First-principles data

GeIrTe in P2<sub>1</sub>
functional: r2SCAN meta-GGA
effective mass of electrons: 1.60 mₑ

CaCl<sub>6</sub>Mn<sub>2</sub> in C2/m
functional: r²SCAN+U+rVV10
m<sub>e</sub>* (DOS): 1.7 mₑ
effective conduction band density of states (300 K): 5.7e+19 cm^-3
energy of the next same-spin conduction band above the lowest conduction band: 0.18 eV
separation between the spin-up and spin-down conduction band minima: 0.26 eV
effective mass of holes: 2.3 mₑ
DOS effective mass m*<sub>DOS</sub> (holes): 4.5 mₑ

BrCa<sub>6</sub>I<sub>2</sub>N<sub>3</sub> in P-3m1
functional: r²SCAN shifted to the HSE06 gap
E<sub>onset</sub> (direct absorption, α = 1/μm): 3.49 eV
calculated E<sub>onset</sub> − E<sub>g</sub>: 0.11 eV
E<sub>onset</sub> (direct absorption, α = 10/μm): 3.89 eV
α<sub>dir</sub>(589 nm): 0.00 per μm
ideal PCE at 0.5 μm absorber thickness (direct transitions only): 1.2 %

AcO<sub>4</sub>V in I4<sub>1</sub>/amd
functional: r2SCAN meta-GGA
mean Bader effective charge Q<sub>B</sub> of Ac: 2.38 e
mean Bader effective charge Q<sub>B</sub> of V: 2.26 e
mean Bader effective charge Q<sub>B</sub> of O: -1.16 e

Ca<sub>4</sub>Cl<sub>8</sub>Hg in C2/m
functional: r²SCAN+rVV10
mean atomic volume: 29 Å^3/atom

Ra2CeTaO6 in C2/m
functional: HSE06 hybrid DFT
largest magnitude of the magnetisation integrated over one Ce-centred atomic sphere: 0.93 μ_B

AuNi<sub>2</sub>Zr<sub>2</sub> in P4/mbm
functional: r2SCAN meta-GGA
density of states at the Fermi level with spin-orbit coupling: 0.53 per eV per atom

InYZn in P6<sub>3</sub>mc
functional: r2SCAN meta-GGA
unscreened Drude plasma frequency ħω_p: 2.36 eV
minimum unscreened ħω_p over polarizations: 1.52 eV
lowest plasmon energy: 12.85 eV
plasmonic FOM (−Re ε/Im ε) at 633 nm: 0.20
solar energy absorption of an opaque layer: 45 %
T<sub>lum</sub> (film thickness 10 nm): 27 %

Ba<sub>2</sub>H<sub>6</sub>Ni in Cmce
functional: r2SCAN meta-GGA
nearest-neighbour bond length d(Ni–H): 1.53 Å
nearest-neighbour bond length d(Ba–H): 2.61 Å

CaIrPtSi2 in P4/nmm
functional: r2SCAN meta-GGA
remark: metallic, and in good metals electrons carry most of the heat
Pugh ratio (K/G): 2.33
compressional wave velocity: 5.05 km/s
shear wave velocity: 2.64 km/s
average acoustic velocity: 2.95 km/s
Debye temperature (Θ<sub>D</sub>): 342 K
minimal lattice thermal conductivity (k<sub>min</sub>): 0.87 W m-1 K-1

Th2PuN5 in C2/c
functional: r2SCAN meta-GGA
m<sub>e</sub>* (DOS): 4.7 mₑ
effective conduction band density of states (300 K): 2.6e+20 cm^-3
energy of the next same-spin conduction band above the lowest conduction band: 0.00 eV
effective mass of holes: 1.5 mₑ
DOS effective mass m*<sub>DOS</sub> (holes): 1.7 mₑ
effective density of states at the valence band edge at 300 K: 5.4e+19 cm^-3

GaPt<sub>2</sub>Sr<sub>2</sub> in C2/c
functional: r2SCAN meta-GGA
L*: 78
CIELAB red-green coordinate a*: -1
b* (CIELAB color): 3
chroma C*: 3

Ca<sub>2</sub>Mn<sub>9</sub>O<sub>13</sub> in P-1
functional: r²SCAN+U
bulk elastic modulus: 129 GPa

Mo<sub>5</sub>TaW<sub>4</sub> in P4/mmm
functional: r2SCAN meta-GGA
bulk elastic modulus: 285 GPa

TaPd6Ag in P4/mmm
functional: r2SCAN meta-GGA
elastic stiffness C11: 231 GPa
elastic stiffness C12: 170 GPa
elastic stiffness C13: 151 GPa
elastic stiffness C33: 231 GPa
elastic stiffness C44: 89.8 GPa
elastic stiffness C66: 103 GPa

PdPtAu2Sn6 in P21/c, 119Sn Mössbauer spectrum
functional: r2SCAN meta-GGA
site-averaged isomer shift δ<sub>IS</sub> (CaSnO<sub>3</sub> or SnO<sub>2</sub> reference): 2.31 mm/s

V2Pd5Au5 in P-1
functional: r2SCAN meta-GGA
magnitude of the V spin magnetic moment with spin-orbit coupling: 2.13 μ_B

Ga<sub>2</sub>Pt<sub>2</sub>Sr in I4/mmm
functional: r2SCAN meta-GGA
unscreened Drude plasma frequency ħω_p: 6.09 eV
minimum unscreened ħω_p over polarizations: 4.70 eV
lowest plasmon energy: 12.93 eV
plasmonic FOM (−Re ε/Im ε) at 633 nm: 0.95
solar energy absorption of an opaque layer: 32 %
T<sub>lum</sub> (film thickness 10 nm): 38 %

Ca<sub>2</sub>FeO<sub>4</sub> in I4/mmm
functional: r²SCAN+U
magnetic moment on the iron atom: 3.41 μ_B

HfZrCu in P4/mmm
functional: r2SCAN meta-GGA
formation enthalpy: -0.1 eV/atom

Ba<sub>2</sub>PtSn<sub>4</sub>Zn<sub>3</sub> in P-4m2
functional: r2SCAN meta-GGA
unscreened Drude plasma frequency ħω_p: 4.49 eV
minimum unscreened ħω_p over polarizations: 2.70 eV
lowest plasmon energy: 11.36 eV
solar energy absorption of an opaque layer: 39 %
T<sub>lum</sub> (film thickness 10 nm): 24 %
width of the photon-energy range with hyperbolic dispersion: 0.00 eV

Li3PaGe2Se6 in C2/m
functional: r2SCAN meta-GGA
average QTAIM atomic volume of Li: 4.1 Å³
average QTAIM atomic volume of Pa: 19.9 Å³
average QTAIM atomic volume of Ge: 17.8 Å³
average QTAIM atomic volume of Se: 33.5 Å³

LiP<sub>3</sub>Zn<sub>4</sub> in R-3m
functional: r2SCAN meta-GGA
mean Bader effective charge Q<sub>B</sub> of Li: 0.90 e
mean Bader effective charge Q<sub>B</sub> of Zn: 0.65 e
mean Bader effective charge Q<sub>B</sub> of P: -1.17 e

CrFe<sub>3</sub>Pd<sub>12</sub> in P4/mmm
functional: r2SCAN meta-GGA
average QTAIM atomic volume of Cr: 10.9 Å³
average QTAIM atomic volume of Fe: 10.8 Å³
average QTAIM atomic volume of Pd: 15.7 Å³

In<sub>3</sub>Se in Imm2
functional: r²SCAN+rVV10
L*: 80
CIELAB red-green coordinate a*: 1
b* (CIELAB color): -4
chroma C*: 5

C<sub>4</sub>CaCd<sub>3</sub>O<sub>12</sub> in R32
functional: r2SCAN meta-GGA
effective mass of conduction electrons within the a–b plane: 0.54 mₑ
m<sub>e</sub>* along c: 1.5 mₑ

K<sub>2</sub>SnTe<sub>4</sub>Zr in P2/m
functional: r²SCAN+rVV10
plasma frequency: 0.37 eV
root-mean-square Fermi velocity: 2.16 ×10⁵ m/s
ρ·λ: 880 ×10⁻¹⁶ Ω m²
plasma frequency along the direction where it is lowest: 0.15 eV
maximum plasma energy ħω_p: 0.46 eV
ρλ product along the best axis: 527 ×10⁻¹⁶ Ω m²

CuNi<sub>2</sub>O<sub>6</sub>Te in P1
functional: r²SCAN+U
magnitude of the Cu spin magnetic moment with spin-orbit coupling: 0.72 μ_B
magnitude of the Ni spin magnetic moment with spin-orbit coupling: 1.67 μ_B
net spin moment with SOC: 1.00 μB per formula unit

BaIn<sub>11</sub>Sn in C2/m
functional: r2SCAN meta-GGA
mean Bader effective charge Q<sub>B</sub> of Ba: 1.28 e
mean Bader effective charge Q<sub>B</sub> of In: -0.08 e
mean Bader effective charge Q<sub>B</sub> of Sn: -0.34 e

Pd<sub>7</sub>W in I4/mmm
functional: r2SCAN meta-GGA
density of states at the Fermi level with spin-orbit coupling: 0.66 per eV per atom

Ag<sub>3</sub>F<sub>8</sub>Si in C222
functional: r2SCAN meta-GGA
relative change in magnetic moment per unit volumetric strain, (dM/M)/(dV/V): 0.05
modulus of hydrostatic compression: 22.6 GPa

beta-AlBaF<sub>5</sub>
functional: r2SCAN meta-GGA
elastic stiffness C44: 24.3 GPa
elastic stiffness C55: 18.8 GPa
elastic stiffness C66: 25.5 GPa
elastic stiffness C15: -4.6 GPa
elastic stiffness C25: -5.6 GPa
elastic stiffness C35: 2.9 GPa